Computed values

crystal  case  functional  remark  result
Hf–N bond-breaking step in wet etching of surface-oxidized hafnium nitride by aqueous HF with H$_{3}$O⁺ (Hf(OH)$_{3}$-NH$_{2}$ cluster)  3 further explicit waters, etchant at 1 mol/L, its parts already together, a path on which the metal first binds the new group  ωB97M-V/SMD//B3LYP-D4  this method missed its lab check; the metal has fewer neighbors than in many solids, so may react far more easily than its film; the metal may hold too few waters; ωB97M-V's barriers on metals are below measured ones  gas-phase electronic component of the free-energy barrier at 25 °C 100.4 kJ/mol; continuum solvation correction ΔΔG_solv to the free-energy barrier at 25 °C -37.4 kJ/mol; zero-point vibrational energy (ZPVE) contribution to the Gibbs energy of activation at 25 °C -5.5 kJ/mol; ΔH$_{therm}$ contribution to ΔG‡(25 °C) -0.5 kJ/mol; ΔG‡ − ΔH‡ at 25 °C (entropic term, −TΔS‡) 0.1 kJ/mol
gas-phase reaction IrCl(CO)2 + SiH4 → IrH(CO)2 + SiH3Cl  -  ωB97M(2)//PBE0-D3(BJ)  not checked against measurements  reaction enthalpy at 298 K 38.6 kJ/mol
InGaZnO$_{4}$ (amorphous, quench rate = 270 K/ps)  Ga atom (bonded to 4 O; 3.55 Å from the defect) at an O vacancy (charge 0; the missing O was bonded to 2 In and 2 Zn; nearest metals Zn at 1.5 Å, Zn at 1.9 Å, In at 1.9 Å, In at 2.4 Å and Ga at 3.5 Å)  LAK on r2SCAN geometries  such values missed their lab check; a learned potential made the glass  C_Q (e²qQ/h) of ⁷¹Ga 9.0 MHz
slab of Si(100)-(2×1) with the dimer atoms capped by one OH each along one side of the row and one H each along the other, and 1.7 OH per nm² subsequently exchanged for Cl  recoil ejection of Cl from the surface, kick along the outward normal to the Cl atom, which has 1 Cl-Si bond to the surface and lies 0.10 Å below the highest atom, 1.18 nm² cell at 0 K, one trajectory after a recoil of 5.115 eV  r2SCAN molecular dynamics  -  kinetic energy of Cl along the surface normal at t = 10.3 fs 4.24 eV; kinetic energy of Cl along the surface normal at t = 22.3 fs 3.02 eV; kinetic energy of Cl along the surface normal at t = 34.3 fs 2.17 eV; kinetic energy of Cl along the surface normal at t = 50.8 fs 1.41 eV; kinetic energy of Cl along the surface normal at t = 70.3 fs 1.02 eV
hydroxylated ZrO$_{2}$(-111) in the monoclinic phase, with 4.5 bridging OH/nm²  reaction C4H9S* + H* → BuSH at a full inhibitor layer of butanethiol (bound by BuSH + OH* → C4H9S* + H2O; 3.0 per nm²), 1.33 nm² cell  transition-state theory on r2SCAN+rVV10  this method missed its lab check on layers' densities and losses; the loss may only thin the layer  log10 of the net turnover frequency in s⁻¹ at 150 °C, neglecting competing reactions -3.4; log10 of the net turnover frequency in s⁻¹ at 250 °C, neglecting competing reactions 0.8; log10 of the net turnover frequency in s⁻¹ at 350 °C, neglecting competing reactions 3.7; log10 of the net turnover frequency in s⁻¹ at 450 °C, neglecting competing reactions 5.7
Se–Hg pair (neutral atoms, isolated)  lowest electronic state found, spin-unrestricted  scalar-relativistic MP2  unlike r2SCAN's  net number of unpaired electrons at 0.6 Å 2; net number of unpaired electrons at 2.4 Å 0.00
Si-doped m-ZrO$_{2}$ (P21/c), 6.25 cat% Si  clamped to the polar phase's (111) plane at +3% biaxial strain, in its own lowest orientation, one quasi-random Zr30Si2O64 cell  HSE06 on r2SCAN+rVV10 geometries  not checked against measurements  computed E$_{g}$ (counting any defect levels) 5.20 eV
CH$_{3}$OH on F-precovered Ir(111) (11.6 F/nm²)  1.03 nm² cell  r2SCAN+rVV10//rev-vdW-DF2  the same calculation in rev-vdW-DF2 missed its lab check on clean surfaces  adsorption energy E$_{ads}$ (negative = bound) -2.25 eV; shift in adsorption energy vs. the clean surface (positive if weaker) -1.35 eV